Simulation summary

hydroxylated monoclinic HfO2(-111), with 2.3 terminal OH and 2.3 bridging OH per nm², O atom (in C8H20N2OTa; bonded to H and Ta, and to Hf of the surface) of the adsorbed product of the step O-Ta(NtBu)(NEt2)2* + H2O → O-Ta(NtBu)(NEt2)(OH)* + HNEt2 (earlier: Ta(NtBu)(NEt2)3 binds at O-H and loses NEt2 as HNEt2), coverage 0.76 per nm²
functional: r2SCAN+rVV10
remark: the product may have lower forms
internuclear distance of the oxygen-hydrogen bond: 0.96 Å
internuclear distance of the oxygen-tantalum bond: 2.05 Å
distance from adsorbate O to the bonded surface Hf atom: 2.22 Å
vertical distance above the highest heavy atom of the adsorbate-free surface: 0.3 Å